DFT results

Q: What does DFT-r2SCAN give for FeCoIrGa [No. 216]?
A: The CIELAB a* is -5, the yellowness (b*) is 5 and the chroma in the CIE L*a*b* colour space is 8.

Q: What does DFT-r2SCAN give for Co5Ga4Ge [P4/mmm]?
A: The yellowness (b*) is 3.

Task: estimate the DFT-r2SCAN result for RaHg4F12 [No. 229].
Answer: L* value 18, CIELAB a* 31, yellowness (b*) 19 and chroma in the CIE L*a*b* colour space 36

Q: What does DFT-r2SCAN give for DyPdIn [P-62m]?
A: The CIELAB a* is -3.

Task: estimate the DFT-r2SCAN result for Pd6PtIn [C2/m].
Answer: chroma in the CIE L*a*b* colour space 5

Q: What does DFT-r2SCAN give for FeCo2Ga4 [No. 139]?
A: The CIELAB a* is 3 and the chroma in the CIE L*a*b* colour space is 3.

Task: estimate the DFT-r2SCAN result for MgIr3Al2 [P4/mmm].
Answer: CIELAB a* -1

Task: estimate the r2SCAN+U result for Ni2InO4 [No. 227].
Answer: L* value 37, CIELAB a* 17, yellowness (b*) -1 and chroma in the CIE L*a*b* colour space 17

Task: estimate the DFT-r2SCAN result for Mg3Ir3Si8 [No. 216].
Answer: CIELAB a* 8